Calculated properties

Calculations on ZrTi6N7(3-2-12) surface (#148) with DFT (r2SCAN) yield a work function φ of 2.6 eV.
With DFT (r2SCAN), we obtain for K2Ag(101) surface (#140) a work function φ of 2.1 eV.
Calculations on Mo2Si(111) surface (#140) with DFT (r2SCAN) yield a work function φ of 4.3 eV.
Calculations on epsilon-dititanium nitride(310) surface (#136) with DFT (r2SCAN) yield a work function φ of 4.1 eV.
Calculations on Ba6SrBi3F8(101) surface (#123) with DFT-PBEsol yield a work function φ of 2.1 eV.
With DFT (r2SCAN), we obtain for ScTa3O6(3-1-21) surface (#148) a work function φ of 4.4 eV.
With DFT (r2SCAN), we obtain for Ni3Ge4(001) surface (#12) (NSP calculation) a work function φ of 4.5 eV.
Calculations on HfTi2Nb4Mo(11-23) surface (#166) with DFT (r2SCAN) yield a work function φ of 3.8 eV.
Calculations on the (101) surface of Ti2Tc2C3 (C2/m) with DFT (r2SCAN) yield a work function φ of 4.1 eV.
With DFT (r2SCAN), we obtain for MgIn(310) surface (#88) a work function φ of 3.9 eV.
Measurements on Cu3Ge (ε1, orthorhombic, Pmmn) find a work function of 4.47 eV (film, epitaxial on c-plane sapphire, average, calibrated against HOPG, KPFM). With DFT (r2SCAN), we obtain for the (101) surface of ε1-Cu3Ge (Pmmn) a work function φ of 4.6 eV.
With DFT (r2SCAN), we obtain for W2Re6B(01-12) surface (#164) a work function φ of 4.9 eV.
With DFT (r2SCAN), we obtain for VRuB4(101) surface (#59) a work function φ of 4.2 eV.
Calculations on Fe2Al2SiB6(131) surface (#65) with DFT-PBEsol yield a work function φ of 4.6 eV.
With DFT (r2SCAN), we obtain for Sc4TiTaMo4C10(01-18) surface (#166) a work function φ of 4.2 eV.
Calculations on Sc2B2Se(01-15) surface (#166) with DFT (r2SCAN) yield a work function φ of 3.7 eV.
With DFT (r2SCAN), we obtain for Ta4MoReN4(010) surface (#65) a work function φ of 2.6 eV.
With DFT (r2SCAN), we obtain for the (001) surface of CoPtP4 (P21/c) (no spin) a work function φ of 4.9 eV.
Calculations on the (311) surface of Y2NiZn (Fm-3m) (no spin) with DFT (r2SCAN) yield a work function φ of 3.1 eV.
With DFT (r2SCAN), we obtain for YbCo2Al9(10-11) surface (#191) (NSP calculation) a work function φ of 4.0 eV.
With DFT-PBEsol, we obtain for Y2Tc3Rh(10-10) surface (#194) a work function φ of 3.1 eV.
With r2SCAN+rVV10, we obtain for Sr3La3Bi2Se4(01-14) surface (#164) a work function φ of 2.7 eV.
Calculations on NaPd3Tl4Pb(0001) surface (#191) with DFT (r2SCAN) yield a work function φ of 3.4 eV.
Calculations on Li2Ti3Pd2AuIn2Al(112) surface (#119) with DFT (r2SCAN) yield a work function φ of 3.2 eV.
With DFT (r2SCAN), we obtain for Sc5O6(10-1) surface (#12) a work function φ of 1.8 eV.
With DFT (LDA), we obtain for RePt2(01-12) surface (#164) a work function φ of 5.3 eV.
Calculations on Sc5GeTe4(310) surface (#87) with DFT (r2SCAN) yield a work function φ of 3.5 eV.
With DFT (r2SCAN), we obtain for the (110) surface of CaFeCoB6 (Imm2) a work function φ of 3.6 eV.
Calculations on Sb2Te(01-12) surface (#164) with r2SCAN+rVV10 yield a work function φ of 4.3 eV.
Calculations on SrIr2As2(105) surface (#139) with DFT (r2SCAN) yield a work function φ of 3.3 eV.
Calculations on TmPdSn(201) surface (#62) with DFT (r2SCAN) yield a work function φ of 3.8 eV.
Calculations on the (100) surface of monoclinic NiP2 (C2/c) (no spin) with DFT (r2SCAN) yield a work function φ of 5.0 eV.